DFT results

vdW-DF3-opt1 predicts that the (100) surface of SrMg6La5 in Immm (8.3 Å film) has an electron work function of 3.27 eV.
HSE06 predicts that the (110) surface of Hf3ZrCo2 in Pmc21 (3.8 Å film) has an electron work function of 3.07 eV.
PBEsol gives a thin (110)-oriented layer of GdPtSi (gadolinium platinum silicide) (approximately 7 Å thick, with Au on the outermost Pt sites) an electron work function of 3.90 eV.
r2SCAN predicts that the (1 1 0) facet of monoclinic PtPd$_8$As$_2$ (platinum palladium arsenide) in C2/m, no. 12 (7.7 Å thick) has an electron work function of 4.62 eV.
HISS predicts that a thin (001)-oriented layer of intermetallic LaPdIn$_2$ (approximately 11 Å thick, with Zn on the outermost In sites) has an electron work function of 3.87 eV.
rVV10 gives a nanosheet of Ti$_2$CF$_2$ MXene (2L) an electron work function of 4.90 eV.
PBEsol predicts that the (1 1 0) facet of orthorhombic K$_2$Pd$_3$Se$_4$ (potassium palladium selenide) in Fmmm, no. 69 (10.9 Å thick) has an electron work function of 4.32 eV.
PBEsol predicts that the (10-10) surface of Ti2ZnAl3 in P63/mmc (4.4 Å film) has an electron work function of 4.19 eV.
HSE06+D3(BJ) gives a nanosheet of orthorhombic TaMoSe$_4$ (tantalum molybdenum selenide) in Pmma, no. 51 (2L) an electron work function of 5.69 eV.
mBEEF predicts that the (10$\bar{1}$0) facet of hexagonal La$_3$AuAl$_3$Si$_2$ (lanthanum gold aluminum silicide) in P$\bar{6}$2m, no. 189 (12.5 Å thick) has an electron work function of 2.53 eV.
PBEsol predicts that a thin (10$\bar{1}$0)-oriented layer of intermetallic SrMgAg$_2$Ga$_2$ (approximately 12 Å thick, with Hg on the outermost Ag sites) has an electron work function of 4.22 eV.
EV93 gives the tetragonal intermetallic AgCuGa$_4$(1 0 1) surface in P4/mmm, no. 123 (10.2 Å thick) an electron work function of 3.73 eV.
HSE06 predicts that the monoclinic Sc$_6$GeTe$_5$(0 1 0) surface in C2/m, no. 12 (12.2 Å thick) has an electron work function of 3.17 eV.
PBEsol gives the orthorhombic intermetallic BaCo$_2$Ga$_5$(1 0 0) surface in Immm, no. 71 (10.1 Å thick) an electron work function of 3.96 eV.
HSE06 predicts that the (11$\bar{2}$0) facet of rhombohedral MoNi$_2$Si$_3$ (molybdenum nickel silicide) in R3m, no. 160 (3.7 Å thick) has an electron work function of 4.61 eV.
MS-B86bl gives the tetragonal intermetallic FeCoPtNi(1 0 0) surface in I$\bar{4}$m2, no. 119 (7.3 Å thick) an electron work function of 4.51 eV.
r2SCAN+D3(BJ) gives the tetragonal intermetallic ScZrRuAg(1 1 0) surface in P4mm, no. 99 (9.0 Å thick) an electron work function of 3.93 eV.
HSE06 gives the (10-10) surface of LaRuIn in P-62m (12.9 Å film) an electron work function of 2.63 eV.
PBEsol predicts that the rhombohedral intermetallic BaNi$_3$(11$\bar{2}$0) surface in R$\bar{3}$m, no. 166 (12.2 Å thick) has an electron work function of 3.18 eV.
r2SCAN+SOC gives the (1 0 0) facet of tetragonal BaCu$_2$P$_2$ (barium copper phosphide) in I4/mmm, no. 139 (7.9 Å thick) an electron work function of 3.66 eV.
PBEsol predicts that the (100) surface of Sc2InN3 in P4/nmm (8.0 Å film) has an electron work function of 3.75 eV.
TASK predicts that the tetragonal intermetallic CaRh$_2$Al$_2$(1 0 0) surface in P4/nmm, no. 129 (8.5 Å thick) has an electron work function of 3.59 eV.
r2SCAN gives substitutional Ti on the Hf site (12-fold site) in a sheet of HfSTe (on 1 of 12 sublattice sites) an electron work function of 5.03 eV.
LDA gives the (100) CeCu₂Si₂ surface in I4/mmm, tetragonal (film 4.0 angstroms in thickness) an electron work function of 4.08 eV.
PBEsol gives the (1 0 0) facet of tetragonal CaRh$_2$Ge$_2$ (calcium rhodium germanide) in P4/nmm, no. 129 (4.2 Å thick) an electron work function of 4.01 eV.
r2SCAN gives a thin (110)-oriented layer of intermetallic CrZn$_4$ (~13 Å thick ({210} of the parent cubic lattice)) an electron work function of 4.05 eV.
PBEsol predicts that the monoclinic Ga$_3$InAsSb$_3$(0 1 0) surface in Cm, no. 8 (13.8 Å thick) has an electron work function of 4.28 eV.
PBEsol predicts that a thin (10$\bar{1}$0)-oriented layer of intermetallic BaRh$_2$In (thickness t ≈ 12 Å (ordered-cell indices), Cu substitution at the outermost Rh sites) has an electron work function of 3.40 eV.
HSE03 gives the (100) surface of NiAl2 in I4/mmm (10.0 Å film) an electron work function of 4.59 eV.
r2SCAN-L predicts that a thin (100)-oriented layer of intermetallic Au$_4$Cu$_5$Zn (thickness t ≈ 13 Å (ordered-cell indices), Hg substitution at the outermost Au sites) has an electron work function of 4.24 eV.
r2SCAN gives the rhombohedral intermetallic W$_7$Cr$_6$(10$\bar{1}$1) surface in R$\bar{3}$m, no. 166 (4.1 Å thick) an electron work function of 4.43 eV.
SOGGA gives a neutral Pb vacancy defect in a sheet of BaPbI (barium lead iodide) (24 atoms per supercell) (remark: doubtful) an electron work function of 4.77 eV.